1. clean TiN(100) surface, surface Ti atom (bonded to 5 N, and to O of the adsorbate; 0.5 Å above the adsorbate-free surface's top heavy atom) beside reacted N2O (split into N2 (on Ti) and O (on Ti)), 0.86 nm⁻² coverage: PBEsol ΔSCF on r2SCAN+rVV10 geometries (remark: its lab check passed, but had no case like this; its calibration, in a metal, may not carry over; other products may be lower) E$_{B}$(Ti 2p3/2) (E$_{F}$ = 0, calibrated to one experimental line) 454.99 eV
2. bare C54-TiSi2(001), surface Ti atom (bonded to 8 Si, and to C and Co of the adsorbate; level with the adsorbate-free surface's top heavy atom) beside reacted CoCp(CO)2 (split into C5H5Co (on Si and Ti), CO (on Ti) and CO (on Si and Ti)), coverage 0.64 per nm²: PBEsol ΔSCF on r2SCAN+rVV10 geometries (remark: its lab check passed, but had no case like this; the thin slab distorts; the surface is metastable, as it has a lower form; its calibration, in a metal, may not carry over; other products may be lower) E$_{B}$(Ti 2p3/2) (E$_{F}$ = 0, calibrated to one experimental line) 453.64 eV